Task: estimate the DFT (r2SCAN) result for silver scandium selenide (AgScSe2) (P-3m1).
Answer: gap slope with pressure -49.1 meV/GPa, calculated gap slope with log volume 3.37 eV, calculated least direct gap slope with log volume 3.20 eV and hydrostatic bulk modulus 68.6 GPa

Task: estimate the r2SCAN+U result for calcium yttrium vanadium oxide (CaYV2O6) (P21).
Answer: gap slope with pressure -11.0 meV/GPa, calculated gap slope with log volume 2.06 eV, calculated least direct gap slope with log volume 2.00 eV, log moment slope with log volume 0.32 and hydrostatic bulk modulus 187 GPa

Q: What does r2SCAN+rVV10 give for cesium silver tantalum sulfide (Cs3Ag3Ta2S8) (C2)?
A: The gap slope with pressure is -115 meV/GPa, the calculated gap slope with log volume is 1.71 eV, the calculated least direct gap slope with log volume is 0.10 eV and the hydrostatic bulk modulus is 14.8 GPa.

Q: What does DFT (r2SCAN) give for intermetallic NbIrCuAl (F-43m)?
A: The gap slope with pressure is -8.5 meV/GPa, the calculated gap slope with log volume is 1.82 eV and the hydrostatic bulk modulus is 213 GPa.